DFT results

Zn₀.₆₇Mg₀.₃₃O with 16.7% cation-site Sr doping in the layered-hexagonal (h-BN-type) phase, layers held planar, zero external stress, random alloy modelled by one Zn₂₄Mg₁₆Sr₈O₄₈ SQS | HSE06 on r2SCAN+rVV10 geometries (remark: this method missed its lab check) | theoretical bandgap (counting any defect levels) 3.28 eV
wurtzite Al₀.₇₅Sc₀.₂₅N with Si on 4.17% of the cation sites and C on 4.17% of the anion sites, zero external stress, random alloy modelled by one Al₃₄Sc₁₂Si₂C₂N₄₆ SQS | HSE06 on r2SCAN+rVV10 geometries (remark: this method missed its lab check) | theoretical bandgap (counting any defect levels) 4.15 eV
Al-doped rocksalt Zn₀.₆₇Mg₀.₃₃O with Al on 4.17% of cation sites and charge-compensating cation vacancies on 2.08%, zero external stress, random alloy modelled by one Zn₂₉Mg₁₆Al₂O₄₈ SQS | r2SCAN+rVV10 (remark: the same calculation in HSE06 missed its lab check) | theoretical bandgap (counting any defect levels) 2.48 eV
B1-phase AlN with Be occupying 25% and Hf occupying 25% of cation sites, zero external stress, random alloy modelled by one Al₂₄Be₁₂Hf₁₂N₄₈ SQS | GGA-PBEsol (remark: the same calculation in HSE06 missed its lab check) | theoretical bandgap (counting any defect levels) 1.66 eV
Cd-doped SrZrO₃ perovskite (1 Cd replacing Sr per 8 f.u.), stress-free, space group Pm | GGA-PBEsol (remark: not checked against measurements) | theoretical bandgap 3.70 eV
Nd-substituted Pbca HfO₂ (antipolar orthorhombic), Nd/(all cations) = 6.25%, compensating O vacancy site fraction = 1.56%, Hf₃₀Nd₂O₆₃ SQS supercell, one configuration, matched to the polar phase's (001) plane at 0% biaxial strain, own lowest-energy orientation | GGA-PBEsol (remark: not checked against measurements; 4f levels left out) | theoretical bandgap (counting any defect levels) 4.09 eV
planar-constrained hexagonal h-AlN with 12.5% of the cations replaced by Ca and 12.5% by Sn, zero external stress, random alloy modelled by one Al₃₆Ca₆Sn₆N₄₈ SQS | HSE06 on r2SCAN+rVV10 geometries (remark: this method missed its lab check) | theoretical bandgap (counting any defect levels) 2.47 eV
monoclinic (P21/c) HfO2 with Mg on 3.12% of the cation sites and Ta on 6.25% of the cation sites, stress-free, one quasi-random Hf29Ta2MgO64 cell | HSE (remark: not checked against measurements) | theoretical bandgap (counting any defect levels) 5.22 eV
planar-constrained hexagonal h-AlN with 12.5% of the cations replaced by Li and 12.5% by V, zero external stress, random alloy modelled by one Al₃₆Li₆V₆N₄₈ SQS | r2SCAN+rVV10 (remark: the same calculation in HSE06 missed its lab check; a structure wasn't relaxed in its final electronic state; a structure has almost no gap, so the k-mesh may be too coarse) | theoretical bandgap (counting any defect levels) 0.00 eV
layered hexagonal (held flat) Al0.75Sc0.25N with O on 6.25% of the anion sites and compensating vacancies on 2.08% of the cation sites, clamped to the wurtzite phase's (0001) plane at -1% biaxial strain, one quasi-random Al35Sc12N45O3 cell | HSE06 on r2SCAN+rVV10 geometries (remark: this method missed its lab check) | theoretical bandgap (counting any defect levels) 3.08 eV
AbA BcB-stacked Janus bilayer WSSe (Se-W-S/S-W-Se), biaxially strained by +4%, stacking written from the bottom layer up, anion sites capitalized | HSE06 on r2SCAN+rVV10 geometries (remark: not checked against measurements) | theoretical bandgap 0.76 eV
perovskite (BaTiO₃)_8 containing 2 Ba-site Na and 2 Ti-site Nb, stress-free monoclinic Cm structure, one SQS configuration | DD-PBE0 on r2SCAN+rVV10 geometries (remark: not checked against measurements) | theoretical bandgap 3.58 eV
perovskite (BaTiO₃)_8 containing 1 Ba-site La and 1 Ti-site Sc, space group R3m, single quasi-random configuration, relaxed stress-free cell | DD-PBE0 on r2SCAN+rVV10 geometries (remark: not checked against measurements) | theoretical bandgap 3.90 eV
tetragonal (P42/nmc) Hf₀.₅Zr₀.₅O₂ co-doped with 6.25 at.% Si and 6.25 at.% Ce (cation basis), zero external stress, random alloy modelled by one Hf₁₄Zr₁₄Si₂Ce₂O₆₄ SQS | HSE (remark: not checked against measurements; the tetragonal cell is distorted, and is tetragonal only on average) | theoretical bandgap (counting any defect levels) 4.10 eV
ZnO in the zinc blende structure with S on 4.17% of anion sites, Zn₄₈O₄₆S₂ periodic cell, no epitaxial constraint, relaxed lattice | r²SCAN (remark: the same calculation in HSE06 missed its lab check) | theoretical bandgap (counting any defect levels) 1.16 eV
Pca2₁ Hf₀.₅Zr₀.₅O₂ with an uncompensated oxygen-vacancy concentration of 3.12% of the O sublattice, Hf₁₆Zr₁₆O₆₂ SQS supercell, one configuration, matched to the polar phase's (111) plane at +2% biaxial strain, own lowest-energy orientation | r2SCAN+rVV10 (remark: not checked against measurements) | theoretical bandgap (counting any defect levels) 1.64 eV